First-principles data

r2SCAN+rVV10 run on LuSeO3F (P-1, No. 2) finished: total magnetic moment per atom = 0.0 μB per atom
GGA-PBEsol run on YSc3O6 (Ia-3) finished: total magnetic moment per atom = 0.0 μB per atom
r²SCAN run on Al5Ni2Hf (I4/mmm, No. 139) finished: total magnetic moment per atom = 0.0 μB per atom
r²SCAN run on PbLa3 (Pm-3m, No. 221) (remark: the magnetic order is undecided) finished: total magnetic moment per atom = 0.3 μB per atom
r²SCAN run on HfIr2Si (Pnma, No. 62) finished: total magnetic moment per atom = 0.0 μB per atom
r²SCAN run on Au3LaCa2 (Cmmm, No. 65) finished: total magnetic moment per atom = 0.0 μB per atom
r²SCAN run on HfSc5N6 (C2/m, No. 12) finished: total magnetic moment per atom = 0.0 μB per atom
r²SCAN run on inverse perovskite Sr3GeO (Pnma, No. 62) finished: total magnetic moment per atom = 0.0 μB per atom
r²SCAN run on Sn2CuSb3 (Cc, No. 9) finished: total magnetic moment per atom = 0.0 μB per atom
r²SCAN run on B8 beryllium selenide finished: total magnetic moment per atom = 0.0 μB per atom
GGA-PBEsol run on cubic NbBaO3 finished: total magnetic moment per atom = 0.0 μB per atom
r²SCAN run on rock-salt thorium mononitride finished: total magnetic moment per atom = 0.0 μB per atom
r²SCAN run on TcTi (Pm-3m, No. 221) finished: total magnetic moment per atom = 0.0 μB per atom
r2SCAN+rVV10 run on In2GeSe (I-42d, No. 122) finished: total magnetic moment per atom = 0.0 μB per atom
r²SCAN run on HfNbAg (P4/nmm) finished: total magnetic moment per atom = 0.0 μB per atom
r²SCAN run on scandium tellurate (P321, No. 150) finished: total magnetic moment per atom = 0.0 μB per atom
r²SCAN run on δ-tantalum mononitride finished: total magnetic moment per atom = 0.0 μB per atom
r²SCAN run on Mo2Ni6P3 (Pmmn) finished: total magnetic moment per atom = 0.0 μB per atom
r²SCAN run on VLaGe3 (P6_3/mmc, No. 194) finished: total magnetic moment per atom = 0.0 μB per atom
r²SCAN run on AlZnAsS (Pmn2_1, No. 31) finished: total magnetic moment per atom = 0.0 μB per atom
r²SCAN run on Ga3LaCa (Cmcm, No. 63) finished: total magnetic moment per atom = 0.0 μB per atom
r²SCAN run on Zn2PtHf (Cmcm, No. 63) finished: total magnetic moment per atom = 0.0 μB per atom
r²SCAN run on pyrochlore-type scandium disilicate finished: total magnetic moment per atom = 0.0 μB per atom
r²SCAN run on Mg2PN3 (Cmc2_1, No. 36) finished: total magnetic moment per atom = 0.0 μB per atom
r²SCAN run on CdMg2Se3 (Cc, No. 9) finished: total magnetic moment per atom = 0.0 μB per atom
r²SCAN run on ZrNiAl (P-62m) finished: total magnetic moment per atom = 0.0 μB per atom
r²SCAN run on CuNi9Ta2 (P4/mmm, No. 123) (remark: the magnetic order is undecided) finished: total magnetic moment per atom = 0.0 μB per atom
r2SCAN+rVV10 run on MgSr3O (Pm-3m, No. 221) (remark: the magnetic order is undecided) finished: total magnetic moment per atom = 0.1 μB per atom
r²SCAN run on ScSe2 (C2/m) finished: total magnetic moment per atom = 0.0 μB per atom
r²SCAN run on Lu4Ra3O9 (R-3m, No. 166) finished: total magnetic moment per atom = 0.0 μB per atom
r²SCAN run on vanadium antimonate (I4_1md, No. 109) finished: total magnetic moment per atom = 0.3 μB per atom
r2SCAN+rVV10 run on Ge3AsP2 (C2/m, No. 12) finished: total magnetic moment per atom = 0.0 μB per atom